Q: What does r2SCAN give for Ru3Os in P6_3/mmc, no. 194?
A: The shear modulus is 228 GPa and the Young's modulus is 564 GPa.

Q: What does r2SCAN give for U2Os3Al in R-3m, no. 166?
A: The shear modulus is 42 GPa and the Young's modulus is 117 GPa.

Task: estimate the r2SCAN result for a neutral V_Al center in Al8SbAs7 in F-43m, no. 216 (Al-rich limit).
Answer: defect formation energy 3.71 eV

Q: What does r2SCAN give for the (001) face of ReCd11As24 in C222, no. 21?
A: The surface energy is 0.49 J/m².

Q: What does r2SCAN give for the (10-10) surface of Co3Ru4 in R-3m?
A: The work function is 4.68 eV.

Task: estimate the r2SCAN+rVV10 result for Hg7Cd24TaTe32 in P-42m (remark: the magnetic order is undecided).
Answer: largest atomic moment 1.21 μB, magnetisation 0.01 T, size of the spin polarisation at Fermi level 38 % and lead of parallel spins over the best other order 2 meV per magnetic atom

Task: estimate the r2SCAN result for Ba3Te2O9 in P63/mmc.
Answer: density 6.28 g/cm³, energy above competing phases -13 meV/atom and cohesive energy 4.74 eV/atom

Task: estimate the r2SCAN result for BaZn11 in I4_1/amd, no. 141.
Answer: bulk modulus 77 GPa